## rhombohedral RbIrF6 (R-3m)
r²SCAN results
net spin moment: 0.00 Bohr magnetons per atom

## K2NiF4-type Sr2FeO4
r2SCAN+U results
remark: the magnetic order is undecided
net spin moment: 0.57 Bohr magnetons per atom

## orthorhombic Y2Te3 (Fddd)
r²SCAN results
net spin moment: 0.00 Bohr magnetons per atom

## NaTlF4 (I41/amd)
r2SCAN+rVV10 results
net spin moment: 0.00 Bohr magnetons per atom

## monoclinic BaCuS2 (P2_1/c)
r²SCAN results
net spin moment: 0.00 Bohr magnetons per atom

## RbAg3O2 (Cccm)
r²SCAN results
net spin moment: 0.00 Bohr magnetons per atom

## tetragonal RbLaHf2O6 (P4/nbm)
r²SCAN results
net spin moment: 0.00 Bohr magnetons per atom

## PbBiO2I (I4mm)
HSE results
net spin moment: 0.00 Bohr magnetons per atom

## orthorhombic MnBrCl (Pnma)
r2SCAN+U results
net spin moment: 0.00 Bohr magnetons per atom

## monoclinic CsTl4Br5 (C2/m)
r2SCAN+rVV10 results
net spin moment: 0.00 Bohr magnetons per atom

## hexagonal KAuSb (P6_3/mmc)
r2SCAN+rVV10 results
net spin moment: 0.09 Bohr magnetons per atom

## monoclinic Be2MnF6 (C2)
r2SCAN+U results
net spin moment: 0.56 Bohr magnetons per atom